Simulation summary

platinum disulphide [P3̄m1], +3% uniaxial strain along [1-100] / LDA / E_strain 8.783 meV/atom / uniaxial tensile stress (negative in compression) 5.848 GPa